DFT results

compound  space group  functional  result
Ti3La2K2O10  No. 139  r²SCAN  K/G 1.93; speed of longitudinal sound waves 6.34 km s⁻¹; shear wave velocity 3.51 km s⁻¹; mean sound velocity vm 3.91 km s⁻¹; TD 493 K; κL,min 1.3 W m⁻¹ K⁻¹
MgIrCuZn  Pmmm  r²SCAN  magnitude of the Cu quadrupole coupling constant 33.0 MHz; max. NQR freq. (Cu) 16.5 MHz; electric field gradient Vzz at Zn 6.06 ×10²¹ V/m²; zinc electric field gradient (EFG) asymmetry parameter 0.04; magnitude of the Zn quadrupole coupling constant 17.9 MHz; max. NQR freq. (Zn) 5.36 MHz
Ir2Mg2La  No. 139  r²SCAN  PDOS(EF) of lanthanum 5d orbitals per eV per atom of La 0.23; PDOS(EF) of lanthanum 4f orbitals per eV per atom of La 0.029; PDOS(EF) of iridium 5d orbitals per eV per atom of Ir 0.49
GaRu2P  No. 123  r²SCAN  position of the reflectivity dip 700 nm; reflectivity at the dip wavelength 41 %
Cu2OF2  No. 70  r²SCAN  bulk modulus K 39 GPa
GaPtRhTi  No. 119  r²SCAN  volume-normalized absorption cross section of a small nanosphere in water (400–700 nm) 8.0 μm²/μm³; volume-normalized absorption cross section of a small nanosphere in water (700–1350 nm) 4.0 μm²/μm³
PbRb4P2Se8  No. 72  r²SCAN shifted to the HSE06 gap + SOC  theoretical energy difference ΔE (absorption onset minus band gap) 0.15 eV; lowest photon energy with direct absorption coefficient α_dir ≥ 10 μm⁻¹ 3.13 eV; 589 nm absorption coefficient due to k-conserving transitions 0.00 per μm; ideal PCE at 0.5 μm absorber thickness (direct transitions only) 12.4 %
FeHf3N  No. 63  r²SCAN  formation energy -0.87 eV/atom
RhNa2Rb3F9  No. 164  r²SCAN  VB1–VB2 splitting in the spin channel of the VBM 0.00 eV
K3SiNO3F6  No. 194  r²SCAN shifted to the HSE06 gap  refractive index extrapolated to infinite wavelength 1.46; high-frequency dielectric constant 2.12; refractive index at 589 nm 1.47; Δn(λ → ∞) 0.109; birefringence Δn at 589 nm 0.117; Abbe value 69
CuNa2SiS4  No. 82  r²SCAN shifted to the HSE06 gap  theoretical energy difference ΔE (absorption onset minus band gap) 0.35 eV; lowest photon energy with direct absorption coefficient α_dir ≥ 10 μm⁻¹ 1.89 eV; 589 nm absorption coefficient due to k-conserving transitions 33 per μm; ideal PCE at 0.5 μm absorber thickness (direct transitions only) 20.2 %
PtPdSe2  No. 115  r²SCAN  percentage of solar radiation absorbed by an opaque slab 58 %; daylight transmission at 10 nm thickness 27 %; width of the hyperbolic frequency range 0.00 eV; mean ε2 over 800–2500 nm (interband only, no Drude term) 4.7
Ir4BaGe6  No. 121  r²SCAN  volume-normalized absorption cross section of a small nanosphere in water (400–700 nm) 8.1 μm²/μm³; volume-normalized absorption cross section of a small nanosphere in water (700–1350 nm) 3.5 μm²/μm³
Ti2SrBaO6  No. 123  r²SCAN  pressure coefficient of the band gap dE_g/dP 12.9 meV/GPa; theoretical derivative of the band gap with respect to ln V -2.39 eV; theoretical direct band gap deformation potential ∂Eg,dir/∂ln V -2.79 eV; incompressibility K 185 GPa
Ag2Zn(CO3)2  R-3  HSE  theoretical lowest direct bandgap 3.56 eV; theoretical band gap including spin-orbit coupling 3.11 eV
Cu5La5O13  No. 83  HSE  theoretical lowest direct bandgap 1.02 eV